Computed values

Within r²SCAN with HSE06 band edges, barium on the potassium site (BaK) in palmierite (K2Pb(SO4)2) (remark: further charges may be stable) is found to have a zero-phonon line for hole capture in charge state 0 of 4.99 eV, a Franck-Condon shift dFC for capture of a hole by a center of charge 0 of 1.40 eV, an average phonon energy for hole capture in charge state 0 of 52 meV, a lower bound on the HR factor for hole capture at charge 0 of 27.0, a classical activation energy for non-radiative capture of a hole by the defect with charge 0 of 2.31 eV and a peak photon energy emitted if hole capture by the 0 charge state is radiative of 3.59 eV.

Within DFT (r2SCAN), the (110) surface plane of Fe15Ge in No. 65 (terminated by Fe3Ge over 4 Fe) is found to have a workfunction of 4.24 eV.

Within r²SCAN with HSE06 band edges, Ta vacancy in beta-TaON in P21/c is found to have a (3+/1+) charge transition level above the VBM of 1.39 eV, a (3+/1+) charge transition level below the CBM of 1.73 eV, a (1+/4-) charge transition level above the VBM of 1.96 eV, a (1+/4-) charge transition level below the CBM of 1.16 eV, a (4-/5-) charge transition level above the VBM of 2.02 eV and a (4-/5-) charge transition level below the CBM of 1.10 eV.

Within r²SCAN with HSE06 band edges, a hydrogen interstitial defect (H_i) in orthorhombic Zr2WO4(PO4)2 is found to have an unpaired electron count at charge +1 of 0.00, an unpaired electron count at charge 0 of 1 and an unpaired electron count at charge -1 of 0.00.

Within DFT (r2SCAN), the (100) surface plane of ZrCuSiP in No. 129 (terminated by ZrCuSiP over ZrCuSiP) is found to have a workfunction of 4.63 eV.

Within r²SCAN with HSE06 band edges, neodymium on the cadmium site (NdCd) in monteponite (CdO) (in the growth that favours it most) (remark: Its formation energy is below zero at every Fermi level, so either the crystal takes up this defect in bulk, or a competing phase that would limit it isn't listed) is found to have a midgap formation energy of -1.30 eV.

Within DFT (r2SCAN), the (001) surface plane of CuAl in No. 51 (terminated by Al over Cu) is found to have a change in distance of the outermost Al atoms from the slab midplane on relaxation of -0.09 angstrom.

Within r²SCAN+rVV10, the (10-11) surface of NaZr2AsTe2 in R-3m (ending in Te over Na, Zr and As and, on the other side, ending in Te over Zr and As) is found to have an average surface formation energy of 0.99 J/m² and a mean surface stress (fxx + fyy)/2 (tension positive) of 0.3 N/m.

Within hybrid DFT (HSE06), the (100) surface plane of Co(OH)2 in No. 12 (terminated by OH over Co, from the bulk band edges) is found to have an E_vac − E_CBM of 0.31 eV.

The (1-10) surface plane of Gd3CuO6 in No. 2 (terminated by O over O and O, from the bulk band edges) was studied in hybrid DFT (HSE06), where its VBM depth below vacuum equals 6.80 eV.

The (001) surface plane of Ba2LaBiO6 in No. 12 (terminated by half a plane of La over O) was studied in DFT (r2SCAN), where its computed energy gap at the surface equals 2.47 eV.

A random mixed crystal of Co0.5Fe0.5Sn2 in No. 140 was studied in DFT (r2SCAN), where its ⟨dNN(Fe–Fe)⟩ equals 2.50 angstrom, its average Fe–Co bond length equals 2.71 angstrom, its average Fe–Sn bond length equals 2.79 angstrom, its ⟨dNN(Co–Co)⟩ equals 2.80 angstrom and its average Co–Sn bond length equals 2.75 angstrom.